First-principles data

Formula	Symmetry	Theory	Result
LaMgIn2	P4/mmm	r2SCAN	C11 92.5 GPa; C12 20.7 GPa; C13 34.6 GPa; C33 103 GPa; C44 43.4 GPa; C66 41.1 GPa
Sm2Mn3Cu9P7	P-6	r2SCAN	Fermi-level DOS projected onto Sm 5d orbitals (per eV per Sm atom) 0.15; Fermi-level DOS projected onto Mn 3d orbitals (per eV per Mn atom) 0.12; Fermi-level DOS projected onto Cu 3d orbitals (per eV per Cu atom) 0.035; Fermi-level DOS projected onto P 3p orbitals (per eV per P atom) 0.094